DFT results

## BaPdZn₁₁ in C2/m
r2SCAN meta-GGA results
nearest neighbours (Pd–Zn): 2.53 Å
nearest neighbours (Zn–Zn): 2.53 Å
nearest neighbours (Ba–Zn): 3.32 Å